Task: estimate the r2SCAN+U result for orthorhombic WO5P in P212121, #19.
Answer: bulk modulus B0 64 GPa

Q: What does DFT-r2SCAN give for orthorhombic Sn2PtSr in Cmcm, #63?
A: The DOS at EF with SOC is 0.40 per eV per atom.

Task: estimate the DFT-r2SCAN result for tetragonal Ni4ScBaP4 in P4/mmm, #123.
Answer: mean atomic volume 15.6 A^3/atom

Q: What does DFT-r2SCAN give for AlHf4S8 in F-43m?
A: The 11 component of the elastic stiffness tensor in Voigt notation is 118 GPa, the 12 component of the elastic stiffness tensor in Voigt notation is 51.5 GPa and the 44 component of the elastic stiffness tensor in Voigt notation is 34.8 GPa.

Q: What does DFT-r2SCAN give for La2Al3Ge4 in Cmce?
A: The bulk modulus B0 is 73 GPa.

Task: estimate the DFT-r2SCAN result for hexagonal Zn4Mg5 in P63/mcm, #193.
Answer: Mg–Zn nearest-neighbor distance 2.74 angstrom and minimum Mg–Mg interatomic distance 2.86 angstrom

Task: estimate the DFT-r2SCAN result for Y3IrGa3 in C2/m.
Answer: DOS at EF 0.39 per eV per atom

Q: What does DFT-r2SCAN give for tetragonal Al5CuIr4 in P4/mmm, #123?
A: The shear modulus is 118 GPa, the Young's modulus of elasticity is 302 GPa, the Poisson coefficient is 0.27, the ρ is 12.1 g/cm³, the hydrostatic bulk modulus is 222 GPa and the Ranganathan–Ostoja-Starzewski anisotropy index is 0.25.

Q: What does r2SCAN+rVV10 give for Y3AsTe2 in C2/m?
A: The interband contribution to ε2 at 0.5 eV is 16, the interband contribution to ε2 at 0.75 eV is 12, the interband contribution to ε2 at 1 eV is 12, the interband contribution to ε2 at 1.25 eV is 11, the interband contribution to ε2 at 1.5 eV is 5.3 and the interband contribution to ε2 at 2 eV is 3.0.

Task: estimate the DFT-r2SCAN result for VSbO4 in P21/c.
Answer: electron effective mass along [001] 3.0 m_0 and electron m* (∥ b) 7.1 m_0

Q: What does DFT-r2SCAN give for monoclinic Zr3Sc2MgN6 in C2/m, #12?
A: The wavelength at the reflectance minimum is 580 nm and the reflectance at the dip minimum is 3 %.

Q: What does DFT-r2SCAN give for ScTi2Cu6 in R-3m?
A: The mean atomic volume is 13.7 A^3/atom.

Q: What does DFT-r2SCAN give for BaSr2In9 in R-3m?
A: The mean atomic volume is 29.3 A^3/atom.

Q: What does DFT-r2SCAN give for hexagonal SnCuSm in P63mc, #186?
A: The average interband ε₂ between 800 and 2500 nm is 15.

Q: What does r2SCAN+U give for Cs3CuCd2F9 in C2/m?
A: The copper electric field gradient (Vzz) is -25.1 ×10²¹ V/m², the asymmetry parameter of the electric field gradient at Cu is 0.02, the magnitude of e²qQ/h at the Cu site is 134 MHz, the position of the highest-frequency peak in the copper NQR spectrum is 66.8 MHz, the cadmium electric field gradient (Vzz) is -3.52 ×10²¹ V/m² and the asymmetry parameter of the electric field gradient at Cd is 0.17.

Q: What does r2SCAN+rVV10 give for Rb2LiNbS4 in P-1?
A: The conduction-band density-of-states effective mass is 2.6 m_0, the effective conduction band density of states (300 K) is 1e+20 cm^-3, the spacing of the two lowest CBs is 0.02 eV, the mh* is 2.2 m_0, the hole DOS mass mdh is 2.5 m_0 and the effective density of states in the valence band at 300 K is 9.8e+19 cm^-3.

Q: What does DFT-r2SCAN give for monoclinic ZnRu2Y2 in C2/c, #15?
A: The (ρλ)_max (worst transport axis) is 37.1 ×10⁻¹⁶ Ω m² and the spin polarization P of the electric current is 3 %.

Task: estimate the DFT-r2SCAN result for rhombohedral AuAg3Se2 in R32, #155.
Answer: bulk modulus B0 61 GPa

Task: estimate the DFT-r2SCAN result for cyanochroite (K2Cu(SO4)2·6H2O).
Answer: magnetic moment 0.03 μB/atom

Q: What does r2SCAN+rVV10 give for monoclinic BeTlRbCl4 in P21/m, #11?
A: The mean atomic volume is 26.7 A^3/atom.

Task: estimate the r2SCAN+rVV10 result for rock-salt NaBr.
Answer: Bader partial charge averaged over Na sites 0.87 e and Bader partial charge averaged over Br sites -0.87 e

Task: estimate the DFT-r2SCAN result for pyrochlore Ru2Eu2O7.
Answer: europium 5d density of states at the Fermi energy per eV per europium atom 0.056, europium 4f density of states at the Fermi energy per eV per europium atom 3.07, ruthenium 4d density of states at the Fermi energy per eV per ruthenium atom 1.43 and oxygen 2p density of states at the Fermi energy per eV per oxygen atom 0.22

Task: estimate the DFT-r2SCAN result for CoRhSi in Cmcm.
Answer: mean atomic volume 12.1 A^3/atom

Q: What does DFT-r2SCAN give for HfZn2Ga5 in C2/m?
A: The CIE L* is 85, the CIELAB a* (+ red, − green) is 0.00, the CIELAB b* is -2 and the chroma in the CIE L*a*b* colour space is 2.

Q: What does DFT-r2SCAN give for monoclinic MgP2O6 in C2/c, #15?
A: The electron effective mass is 0.52 m_0.

Task: estimate the DFT-r2SCAN result for trigonal Hf3CP2 in P-3m1, #164.
Answer: plasma energy ħω_p 5.08 eV, Fermi velocity vF (rms) 7.25 ×10⁵ m/s, ρλ 14.5 ×10⁻¹⁶ Ω m², minimum plasma energy ħω_p 4.76 eV, largest intraband plasma frequency 5.23 eV and resistivity–mean free path product along the best axis 14.0 ×10⁻¹⁶ Ω m²

Q: What does DFT-r2SCAN give for orthorhombic IrFeCa in Imma, #74?
A: The DOS at EF is 0.67 per eV per atom.

Task: estimate the DFT-r2SCAN result for tetragonal In2Mg4Ba in P42/mnm, #136.
Answer: DOS at EF 0.61 per eV per atom

Task: estimate the DFT-r2SCAN result for orthorhombic PdNa2Se2 in Cmc21, #36.
Answer: hydrostatic pressure coefficient of the energy gap 5.5 meV/GPa, calculated change in band gap per unit volumetric strain -0.19 eV, calculated aV (lowest direct gap) -0.60 eV and hydrostatic bulk modulus 34.7 GPa

Task: estimate the r2SCAN+rVV10 shifted to the HSE06 gap result for orthorhombic GaAuLa2Se5 in Cmc21, #36.
Answer: zero-frequency electronic refractive index 3.03, high-frequency dielectric constant 9.20, refractive index at 589 nm 3.52, Δn (long-wavelength limit) 0.038, birefringence value (Δn) at λ = 589 nm 0.274 and threshold energy for direct absorption of 1 per micrometer 1.47 eV

Task: estimate the DFT-r2SCAN result for Ca2AgGe in Fm-3m.
Answer: volume-normalized absorption cross section of a small nanosphere in water (400–700 nm) 20 μm²/μm³ and volume-normalized absorption cross section of a small nanosphere in water (700–1350 nm) 6.9 μm²/μm³

Task: estimate the DFT-r2SCAN result for orthorhombic RuCo6Cr5 in Cmmm, #65.
Answer: plasma energy ħω_p 4.15 eV, Fermi velocity vF (rms) 3.63 ×10⁵ m/s, ρλ 11.5 ×10⁻¹⁶ Ω m², minimum plasma energy ħω_p 3.95 eV, largest intraband plasma frequency 4.41 eV and resistivity–mean free path product along the best axis 10.1 ×10⁻¹⁶ Ω m²